First-principles data

At the LDA level, Y₂PbSnO₆ (space group #148) shows a formation energy of -2.6 eV atom⁻¹. At the r²SCAN level, TaNbW₂ (space group #12) (remark: doubtful: it includes the strain energy of another functional's geometry) shows a formation energy of 0.0 eV atom⁻¹. At the revPBE level, LaBrCl₂ (space group #6) (remark: doubtful: it includes the strain energy of another functional's geometry) shows a formation energy of -2.2 eV atom⁻¹. According to r²SCAN, Mn₂IrPd (space group #123) has a formation energy of -0.4 eV atom⁻¹.